Simulation summary

## a-Si:H (10% H, H12Si108 cell), reaction Si-Si + H2S → Si-SH + H-Si of one molecule with one Si-Si bond, one typical site, d(Si–Si) = 2.36 Å, attacked Si bound to 4 Si, leaving Si to 4 Si, ∠(attacked–leaving–neighbor) = 88°, 102°, 111°
transition-state theory on r2SCAN+rVV10 results
remark: not checked against measurements; a learned potential made the glass; other bonds change too; some cells of the glass have a lower form; may be several orders of magnitude too high; no tunnelling or back reaction
log₁₀ of the pseudo-first-order rate constant per bond in s⁻¹, in equilibrium with gas at 1 bar and 25 °C: -41.7

## Ga2O3 in non-crystalline form, reaction Ga-O + NH3 → Ga-NH2 + H-O of one molecule with one Ga-O bond, attack on Ga bonded to 4 O, cleaving one typical 1.88 Å bond to O that links 3 Ga, at 123° and 136° to that bond
transition-state theory on r2SCAN+rVV10 results
remark: not checked against measurements; a learned potential made the glass; other bonds change too; the search is unsure in glasses with a metal; the attacked bond doesn't fully break; no tunnelling or back reaction
log₁₀ of the pseudo-first-order rate constant per bond in s⁻¹, in equilibrium with gas at 1 bar and 400 °C: -10.4
log₁₀ of the pseudo-first-order rate constant per bond in s⁻¹, in equilibrium with gas at 1 bar and 900 °C: -4.0

## GeSe in non-crystalline form, reaction Ge-Se + H2O → Ge-OH + H-Se of one molecule with one Ge-Se bond, single typical bond, r = 2.37 Å, nearest neighbors 2 Se + 2 Ge for the attacked Ge and 2 Ge for the leaving Se, θ(Ge–Se–Ge) = 107°
transition-state theory on r2SCAN+rVV10 results
remark: not checked against measurements; a learned potential made the glass; other bonds change too; the highest of 2 saddles; no tunnelling or back reaction
log₁₀ of the pseudo-first-order rate constant per bond in s⁻¹, in equilibrium with gas at 1 bar and 400 °C: -6.7
log₁₀ of the pseudo-first-order rate constant per bond in s⁻¹, in equilibrium with gas at 1 bar and 900 °C: -1.9

## amorphous La2O3, reaction La-O + NH3 → La-NH2 + H-O of one molecule with one La-O bond, at one 2.46 Å bond picked as typical, with the attacked La bonded to 7 O, and the leaving O to 4 La at angles of 104°, 106° and 135° to the bond
transition-state theory on r2SCAN+rVV10 results
remark: not checked against measurements; a learned potential made the glass; other bonds change too; the search is unsure in glasses with a metal; the attacked bond doesn't fully break; includes a lasting rearrangement of the glass; no tunnelling or back reaction
log₁₀ of the pseudo-first-order rate constant per bond in s⁻¹, in equilibrium with gas at 1 bar and 400 °C: 0.0
log₁₀ of the pseudo-first-order rate constant per bond in s⁻¹, in equilibrium with gas at 1 bar and 900 °C: 2.3